Task: estimate the r2SCAN+D3(BJ) result for a ZnHf2C(11-20) slab in R-3m (8.1 Å thick film).
Answer: surface energy 2.71 J/m²

Q: What does PET-OMat-S (machine-learned potential) give for substitutional titanium on the niobium site (Ti_Nb) in Mn3Nb2Ge in P6_3/mmc (substitution level 1/12)?
A: The substitution energy is -0.27 eV.

Q: What does PBEsol give for ScNaP2O7 in C2?
A: The energy of formation is -2.71 eV per atom.

Q: What does HSE06+D3 give for a sheet of HfTeSe4 in C2/m (2 layers) (remark: doubtful: the k-points may have missed a band edge, or a crossing of bands)?
A: The mean electron mass is 0.21 electron masses.